Calculated properties

Q: What does DFT (PBEsol) give for random substitution of aluminum by zirconium in ruthenium monoaluminide (Pm-3m) (6.1 defects per 100 lattice sites, i.e. 12% of the Al sublattice)?
A: The typical dNN(Zr–Zr) is 3.88 Å, the typical separation of Zr from its nearest Al neighbour is 2.98 Å, the typical separation of Zr from its nearest Ru neighbour is 2.63 Å, the typical dNN(Al–Al) is 2.96 Å, the typical separation of Al from its nearest Ru neighbour is 2.57 Å and the typical dNN(Ru–Ru) is 2.93 Å.